r²SCAN run on Ca₂MgIn₆ (space group P6/mmm, #191) finished: plasma frequency = 5.84 eV, Fermi-surface rms average of vF = 9.44 ×10⁵ m/s, ρλ = 14.1 ×10⁻¹⁶ Ω m², smallest principal plasma frequency = 5.43 eV, largest principal plasma frequency = 6.58 eV, ρ × λ (best axis) = 11.4 ×10⁻¹⁶ Ω m²
r²SCAN run on Ti4GaSnC2 (space group P-6m2) finished: plasma frequency = 3.73 eV, Fermi-surface rms average of vF = 4.95 ×10⁵ m/s, ρλ = 17.9 ×10⁻¹⁶ Ω m², smallest principal plasma frequency = 2.80 eV, largest principal plasma frequency = 4.12 eV, ρ × λ (best axis) = 14.5 ×10⁻¹⁶ Ω m²
r²SCAN run on SrLaCuSi₃ (space group Fmmm, #69) finished: plasma frequency = 2.95 eV, Fermi-surface rms average of vF = 4.00 ×10⁵ m/s, ρλ = 24.4 ×10⁻¹⁶ Ω m², smallest principal plasma frequency = 2.11 eV, largest principal plasma frequency = 3.41 eV, ρ × λ (best axis) = 18.1 ×10⁻¹⁶ Ω m²
r²SCAN run on FeNi₂ (space group Immm, #71) finished: plasma frequency = 6.54 eV, Fermi-surface rms average of vF = 5.38 ×10⁵ m/s, ρλ = 7.78 ×10⁻¹⁶ Ω m², smallest principal plasma frequency = 6.09 eV, largest principal plasma frequency = 7.32 eV, ρ × λ (best axis) = 5.21 ×10⁻¹⁶ Ω m²